Simulation summary

## CoSi (No. 198), P on Si's site near Si on Co's site
r2SCAN results
remark: another form has nearly the same energy
P offset from the closest perfect-lattice Si site: 0.12 Å